Simulation summary

## the gas-phase dissociation EtCHO → CH2CH2CHO + H, parent molecule: propanal
r²SCAN-D4//ωB97X-D3(BJ) results
remark: not checked against measurements
bond dissociation energy at 0 K: 4.08 eV

## aqueous cleavage of the Si-O bond of Si(CH2Cl)(OH)2-OSiH3 (a cluster model of a low-k film or a silane's monolayer) by HF with H3O⁺, microsolvated by 3 additional H2O, c(preassociated etchant) = 1 mol/L, associative path
r²SCAN-D4/SMD//B3LYP-D4 results
remark: this method missed its lab check
Gibbs energy barrier at 25 °C (largest rise from the reactants or any minimum reached first): 64.7 kJ/mol
log10 of the Eyring rate per bond in s⁻¹ (25 °C, 1 mol/L of preassociated etchant): 1.5

## BF3/freestanding 1L-MoS2 with V_S in the top S plane at a concentration of 1 per 16 sites of that plane, non-dissociative adsorption, θ = 0.72 nm⁻²
rev-vdW-DF2//r²SCAN+rVV10 results
remark: not checked against measurements
adsorption energy (negative if bound): -0.20 eV

## low-density amorphous structure of InGaZnO4 at 5.24 grams per cubic centimetre, In atom (bonded to 4 O; 3.07 Å from the defect) at interstitial H (charge +1; as a hydroxyl; nearest metals Ga at 2.5 Å, Ga at 2.6 Å, Zn at 2.6 Å, In at 2.7 Å and Ga at 2.9 Å)
HSE06 on r²SCAN geometries results
remark: such values missed their lab check, which had only other elements; a learned potential made the glass
quadrupole coupling C_Q of ¹¹⁵In: 302 MHz

## dissociative electron attachment to gas-phase ZrCl2(OH) forming OH⁻ and ZrCl2
ωB97M-V//ωB97X-D3(BJ) results
remark: not checked against measurements
thermochemical threshold energy at 0 K: 4.00 eV

## intermetallic RhAl (space group Pm-3m, No. 221), 1/2[1-11](110) slip, εxx = εyy = +2%, with x and y in the plane
LDA on r²SCAN geometries results
remark: not checked against measurements
fault energy after the whole slip (relaxed only along the normal): 1461 mJ/m²

## CH3C(CH3)N* + O* -> CH3C(CH2)N* + OH* on Mo (111)
rev-vdW-DF2 results
remark: this method missed its lab check
activation barrier from the separately adsorbed reactants: 0.79 eV

## Al–Ga co-doped polar o-phase ZrO2 (Pca2_1) with Al on 6.25% and Ga on 6.25% of cation sites, compensated by vacancies on 3.12% of O sites, fully relaxed, one Zr28Al2Ga2O62 SQS, uniform shift-across (SA) switching path through Pbcm, O passing through the cation planes
GGA-PBEsol results
remark: not checked against measurements; the polar phase is strongly distorted; includes an atom's hop to another site
switching barrier: 135.0 meV per formula unit
energy of the reversed state relative to the start, with the dopants left in place: 21.6 meV per formula unit
spontaneous polarization (half the charge switched along c): 77.8 μC/cm²

## ZrGa2-type Al2Ti, orientation-averaged, single crystal, totally diffuse boundaries (p = 0), setting with a < b
r²SCAN + a Boltzmann size-effect model results
remark: not checked against measurements; its bulk resistivity comes from a calculation that missed its lab check
square-wire resistivity at 295 K (5 nm wide): 55.8 μΩ cm
square-wire resistivity at 295 K (10 nm wide): 36.1 μΩ cm
square-wire resistivity at 295 K (20 nm wide): 26.1 μΩ cm
square-wire resistivity at 295 K (50 nm wide): 20.3 μΩ cm

## bare W(110), surface W atom (bonded to 10 W, and to Cl of the adsorbate; 0.1 Å above the adsorbate-free surface's top heavy atom) beside intact adsorbed HCl, coverage 0.88 per nm²
r²SCAN on r²SCAN+rVV10 geometries results
remark: at best metastable, as a reacted form is lower
Bader charge of W (ground state): 0.08 e
Bader charge of W (with the core hole, counting its charge): -0.48 e

## interstitial H in a stack of amorphous HfO2 and amorphous SiO2 between TiN(001) electrodes with 1.7 more O per nm², 10.9 Å from the electrode's outer plane at interface 1 (with the amorphous HfO2) and 1.4 Å from the boundary between the oxides, in the amorphous HfO2, 8.6×10¹³ per cm²
LAK results
remark: one site in one model; includes a wider rearrangement of the stack; only one void was searched; not checked against measurements
formation energy at the electrode's Fermi level (against H2 molecules): 0.37 eV

## TiN (space group Fm-3m), Ag on Ti's site
optB86b-vdW on r²SCAN geometries results
remark: not checked against measurements
solution energy (against bulk Ag and bulk Ti): 6.79 eV

## gas-phase reaction GeCl3(OAc) → GeCl3 + OAc
a collision-limit estimate on ωB97M(2)//PBE0-D3(BJ) results
remark: not checked against measurements
log10 of an upper bound on the high-pressure rate constant in s⁻¹ (200 °C): -21.8
log10 of an upper bound on the high-pressure rate constant in s⁻¹ (300 °C): -14.6
log10 of an upper bound on the high-pressure rate constant in s⁻¹ (400 °C): -9.5

## reaction of WO2Cl2 with HI to form WO2ClI and HCl in the gas phase
r²SCAN-D4//ωB97X-D3(BJ) results
remark: the same calculation in ωB97M-V missed its lab check on activation energies
activation enthalpy at 298 K (from separated reactants, singlet path): 46.8 kJ/mol

## an isolated pair of neutral Sr and Te atoms, lowest electronic state found
scalar-relativistic r²SCAN results
highest occupied orbital energy (0.3 Å apart): -3.49 eV
highest occupied orbital energy (0.35 Å apart): -3.83 eV
highest occupied orbital energy (0.4 Å apart): -3.61 eV
highest occupied orbital energy (0.45 Å apart): -4.03 eV
highest occupied orbital energy (0.5 Å apart): -4.60 eV
highest occupied orbital energy (0.6 Å apart): -4.36 eV

## bare (111) face of copper, reaction HfCl4 → HfCl3* + Cl* at a full inhibitor layer of 1,2,4-triazole (bound by triazole → C2H2N3* + ½ H2; 5.4 per nm²), less one molecule per cell,, slab cell with a surface area of 1.48 nm²
r²SCAN+rVV10 results
remark: the inhibitors move aside, over an unknown barrier
reacting Hf-Cl distance at the transition state: 3.18 Å
reacting Cl-Cu distance at the transition state: 2.58 Å

## gas-phase dissociative electron attachment e⁻ + ZrCp2Cl2 → ZrCpCl2 + Cp⁻
PBE0-D3(BJ)//ωB97X-D3(BJ) results
remark: not checked against measurements
thermochemical threshold energy at 0 K: 1.93 eV

## gas-phase ion-pair formation e⁻ + MoCl4(OEt) → MoCl3(OEt)⁺ + Cl⁻ + e⁻
PBE0-D3(BJ)//ωB97X-D3(BJ) results
remark: not checked against measurements
thermochemical threshold energy at 0 K: 6.80 eV

## rutile SnO2, Sb(Sn), charge +1, atom: Sn with 6 O at 2.05 to 2.11 Å, 3.2 Å from the defect
r2SCAN meta-GGA results
Bader charge of Sn (ground state): 2.58 e
change in the Bader charge of Sn (from the perfect crystal): 0.00 e

## AlCl3/β-Ga2O3(010) (clean surface), non-dissociative adsorption, θ = 0.73 nm⁻²
rev-vdW-DF2//r²SCAN+rVV10 results
remark: not checked against measurements; the surface is metastable, as it has a lower form; at best metastable, as a reacted form is lower in r2SCAN+rVV10
adsorption energy (against half a free Al2Cl6 molecule): -2.57 eV

## elementary step CH3NH2* → CH2NH2* + H* on Si-terminated MoSi2(10-11) (hexagonal phase)
RPBE//rev-vdW-DF2 results
remark: not checked against measurements; the surface itself rearranges
reaction energy (each species adsorbed separately): 0.30 eV

## zinc blende Al0.67Sc0.33N with compensating cation and N vacancies on 2.08% and 2.08% of their respective sites, stress-free, Al31Sc16N47 SQS supercell, one configuration
r2SCAN meta-GGA results
remark: not checked against measurements
energy relative to the wurtzite phase: 132.4 meV per formula unit

## gas-phase DEA reaction MoCl4I + e⁻ → MoCl3I⁻ + Cl
PBE0-D3(BJ)//ωB97X-D3(BJ) results
remark: not checked against measurements
thermochemical threshold energy at 0 K: -0.86 eV

## Gd-substituted polar orthorhombic Hf0.5Zr0.5O2 with Gd on 6.25% of cation sites and 1.56% of the O sites vacant to compensate it, (111)-oriented film at +1% biaxial strain, single Hf15Zr15Gd2O63 special quasirandom structure
r²SCAN+rVV10 results
mean Born effective charge of Gd: 4.03 e
mean Born effective charge of Hf: 5.22 e
mean Born effective charge of Zr: 5.29 e
mean Born effective charge of O: -2.63 e

## wurtzite CdSe (space group P6_3mc, No. 186), N(Se), chemical potentials referenced to the elemental phases
r²SCAN+rVV10 with HSE06 band edges results
remark: not checked against measurements
formation energy with Fermi level in mid gap: 3.50 eV
most stable charge with Fermi level in mid gap: -1 e

## ordered InAs0.25P0.75 (space group P-43m, No. 215), Ta(i), ordered alloy, under the most favorable growth conditions for the defect, Δμ_Ta = -1.38 eV relative to the elemental phase
r²SCAN+rVV10 with HSE06 band edges results
remark: a lower state may be missing; an unsure finite-size correction; not checked against measurements
formation energy with Fermi level at valence band top (charge +5): 2.45 eV
formation energy with Fermi level at valence band top (charge +4): 2.67 eV
formation energy with Fermi level at valence band top (charge +3): 3.05 eV

## hcp Ru(0001) / D513 Pd2Al3(11-20) junction, bottom → top, 12:2 surface cells, ε_max = 2.4%, close-packed rows ∥
r2SCAN meta-GGA results
remark: an idealized interface
net Bader charge per area of the lower Ru: -4.8 e/nm²
net Bader charge per area of the upper Pd2Al3: 4.8 e/nm²

## exchange reaction IrCl(CO)3(g) + Zn(C2H5)2(g) → Ir(C2H5)(CO)3(g) + Zn(C2H5)Cl(g)
PBE0-D3(BJ)//ωB97X-D3(BJ) results
remark: not checked against measurements
reaction enthalpy at 298 K: -49.7 kJ/mol

## the gas-phase dissociative ionization e⁻ + WHCl5 → WCl5⁺ + H + 2 e⁻
B2GP-PLYP-D3(BJ)//ωB97X-D3(BJ) results
remark: not checked against measurements
thermochemical threshold energy at 0 K: 9.73 eV

## Co (space group P6_3/mmc, No. 194), free-standing [10-10] NW (diameter 0.86 nm), 24 atoms per unit cell, T = 300 K, transport along the wire axis
r²SCAN on rescaled PBEsol geometries results
remark: not checked against measurements; a lower magnetic state may have been missed
ballistic conductance: 5.98 G₀
ballistic conductance per cross-sectional area: 0.779 ×10¹⁵ S/m²
ratio to the bulk's ballistic conductance per area: 0.757
ratio to the bulk's conductivity (at the same constant relaxation time): 0.694
share of the ballistic conductance in the majority spin channel: 63 %

## L12 Mg3In (space group Pm-3m), r2SCAN structure
LAK results
ballistic conductance per area (across the (001) plane): 0.769 ×10¹⁵ S/m²
ballistic conductance per area (across the (110) plane): 0.788 ×10¹⁵ S/m²
ballistic conductance per area (across the (111) plane): 0.782 ×10¹⁵ S/m²

## the reaction MoNF2* + H* → MoNF* + HF* on Mo/N-terminated β-Mo2N(001)
r²SCAN+rVV10//rev-vdW-DF2 results
remark: the same calculation in rev-vdW-DF2 missed its lab check
activation barrier from the separately adsorbed reactants: 1.91 eV